Computed values

r²SCAN gives BaLaAgS3 (space group Cmcm) (+3% uniaxial strain along [001], other dimensions held) a frequency of the lowest Γ-point optical mode (negative values denote imaginary frequencies) of 46.23 1/cm.